Computed values

At the r2SCAN meta-GGA level, Sr3(BO3)2 (strontium orthoborate) (R-3c, rhombohedral) (evaluated at temperature T = 300 K) shows a phonon thermal conductivity in the a direction inside one 100 nm grain of 1.3 W/(m·K), an intragrain lattice thermal conductivity along b for a grain size of 100 nm of 1.3 W/(m·K) and a c-axis lattice thermal conductivity of a single 100 nm grain of 1.2 W/(m·K).
At the r²SCAN+U level, Y2CoTiO6 (P21/c, monoclinic) (evaluated at temperature T = 300 K) shows a phonon thermal conductivity in the a direction inside one 100 nm grain of 3.4 W/(m·K), an intragrain lattice thermal conductivity along b for a grain size of 100 nm of 3.3 W/(m·K) and a c-axis lattice thermal conductivity of a single 100 nm grain of 3.1 W/(m·K).
At the r²SCAN+U level, SrMnSbO6 (P312) (at 600 K) shows a phonon thermal conductivity in the a direction inside one 100 nm grain of 1.6 W/(m·K), an intragrain lattice thermal conductivity along b for a grain size of 100 nm of 1.6 W/(m·K) and a c-axis lattice thermal conductivity of a single 100 nm grain of 1.1 W/(m·K).
At the r2SCAN meta-GGA level, ZnTiNb2O8 (P2) (at 300 K) shows a phonon thermal conductivity in the a direction inside one 100 nm grain of 2.8 W/(m·K), an intragrain lattice thermal conductivity along b for a grain size of 100 nm of 1.6 W/(m·K) and a c-axis lattice thermal conductivity of a single 100 nm grain of 3.8 W/(m·K).
According to r2SCAN meta-GGA, NdAlGe2O7 (P21/c) (at 600 K) has a phonon thermal conductivity in the a direction inside one 100 nm grain of 2.4 W/(m·K), an intragrain lattice thermal conductivity along b for a grain size of 100 nm of 3.1 W/(m·K) and a c-axis lattice thermal conductivity of a single 100 nm grain of 2.3 W/(m·K).
At the r²SCAN+U level, Mn2VO6 (P42/mnm, tetragonal) (evaluated at temperature T = 600 K) shows a phonon thermal conductivity in the a direction inside one 100 nm grain of 7.3 W/(m·K), an intragrain lattice thermal conductivity along b for a grain size of 100 nm of 7.3 W/(m·K) and a c-axis lattice thermal conductivity of a single 100 nm grain of 12 W/(m·K).
At the r2SCAN meta-GGA level, AgAlGe2O6 (C2/c, monoclinic) (evaluated at temperature T = 300 K) shows a phonon thermal conductivity in the a direction inside one 100 nm grain of 1.4 W/(m·K), an intragrain lattice thermal conductivity along b for a grain size of 100 nm of 1.1 W/(m·K) and a c-axis lattice thermal conductivity of a single 100 nm grain of 1.6 W/(m·K).
According to r²SCAN+U, Mg6NiMnO8 (P4/mmm, tetragonal) (evaluated at temperature T = 600 K) has a phonon thermal conductivity in the a direction inside one 100 nm grain of 8.0 W/(m·K), an intragrain lattice thermal conductivity along b for a grain size of 100 nm of 8.0 W/(m·K) and a c-axis lattice thermal conductivity of a single 100 nm grain of 5.1 W/(m·K).